Calculated properties

formula  system  functional  remark  result
the Si vacancy on Si-terminated B20 RhSi(110)  ideal cut, lowest-energy termination  DFT (r2SCAN)  not checked against measurements  hTST prefactor for jumps in the [001] direction 15 THz; TS imaginary frequency, magnitude, [001] direction 3.2 THz
atomic Si(ads) on the Si/Ta-terminated (110) plane of CuAl2-type Ta2Si  unreconstructed surface, lowest-energy termination  DFT (r2SCAN)  not checked against measurements; this ideal face wouldn't be stable in equilibrium  attempt frequency ν0 (Vineyard) across [001] 4.8 THz; imaginary frequency at the top of the migration barrier across [001], given as a positive number 3.2 THz